First-principles data

Formula  System  Theory  Remark  Segregation energy from a substitutional site in bulk Ir (negative if bound) (most stable site) [eV]
interfacial Sn in the Ir(111)/Ti-TiN(111) coincidence interface (Ti-terminated TiN)  one solute atom per 1.02 nm², matched at 16:13 surface cells, rotated by 13.9°, TiN strained by 0.8% and 0.8%  PBEsol  not checked against measurements; an idealized interface, with no sites tried inside the TiN  -0.38